Simulation summary

According to GGA-PBEsol, palladium tetrafluoride (PdF₄) in Fdd2, No. 43 (+2.4% biaxial strain in the (001) plane, other dimensions held) has an energy relative to the unstrained structure of 5.925 meV/atom and an average in-plane normal stress (+ tensile, − compressive) of 2.992 GPa.
According to PET-OMat-S (machine-learned potential), orthorhombic cesium lead tribromide (+1.6% uniaxial strain along [001], other dimensions held) has an energy relative to the unstrained structure of 0.570 meV/atom and a uniaxial normal stress (compression negative) of 0.272 GPa.
According to SevenNet-0 (machine-learned potential), NiAuSn in I4/mmm, No. 139 (+1.5% uniaxial strain along [100], other dimensions held) has an energy relative to the unstrained structure of 2.031 meV/atom and a uniaxial normal stress (compression negative) of 2.397 GPa.
According to r²SCAN, SrCu₂O₂ in I4₁/amd, No. 141 (+1% uniaxial strain along [001]) has an energy relative to the unstrained structure of 0.611 meV/atom and a uniaxial normal stress (compression negative) of 1.332 GPa.
At the r²SCAN level, orthorhombic lanthanum gallate (+3% shear strain between [001] and [010]) shows an energy relative to the unstrained structure of 3.468 meV/atom and a shear stress of 3.131 GPa.
At the GFN1-xTB (tight binding) level, 2H-silicon carbide (+1% uniaxial strain along [11-20], other dimensions held) shows an energy relative to the unstrained structure of 1.379 meV/atom and a uniaxial normal stress (compression negative) of 3.876 GPa.
According to HSE03, Mg₄CuGa in I422, No. 97 (-1.5% biaxial strain in the (100) plane) (remark: doubtful) has an energy relative to the unstrained structure of 0.836 meV/atom.
According to PET-OMAD-S (machine-learned potential), c-boron nitride (+1% biaxial strain in the (111) plane, other dimensions held) has an energy relative to the unstrained structure of 3.509 meV/atom and an average in-plane normal stress (+ tensile, − compressive) of 9.457 GPa.
At the PET-MAD-S 1.6 (machine-learned potential) level, L12 Ni3Sn in Pm-3m (-1.5% biaxial strain in the (001) plane) shows an energy relative to the unstrained structure of 4.629 meV/atom and an average in-plane normal stress (+ tensile, − compressive) of -4.100 GPa.
According to r²SCAN, ScAl₂CNO in R3̄m, No. 166 (-1.5% uniaxial strain along [11-20]) has an energy relative to the unstrained structure of 2.768 meV/atom and a uniaxial normal stress (compression negative) of -5.413 GPa.
According to GFN1-xTB (tight binding), Sn2GeSi in C2 (-1.2% uniaxial strain along [100]) has an energy relative to the unstrained structure of 0.906 meV/atom and a uniaxial normal stress (compression negative) of -0.886 GPa.
According to LDA, zinc-blende InSb in F-43m (+1.5% biaxial strain in the (111) plane) has an energy relative to the unstrained structure of 4.233 meV/atom and an average in-plane normal stress (+ tensile, − compressive) of 1.345 GPa.